DFT results

Sn6As7P (C2, monoclinic), temperature: 300 | r²SCAN+rVV10 | lattice thermal conductivity along the most conductive direction at 300 K (BTE, r2SCAN) 7.57 W/m-K | average lattice thermal conductivity κ_L at 300 K without isotope scattering (Boltzmann transport equation, r2SCAN) 7.19 W/m-K | Γ_4ph/Γ_total of heat-carrying phonons at 300 K (r2SCAN, BTE) 10.0 % | phonon mean free path at 50% cumulative lattice thermal conductivity at 300 K (BTE, r2SCAN) 99.2 nm | aa component of the lattice thermal conductivity tensor at 300 K (BTE with r2SCAN force constants) 7.05 W/m-K | lattice thermal conductivity along the b axis at 300 K (BTE, r2SCAN) 6.76 W/m-K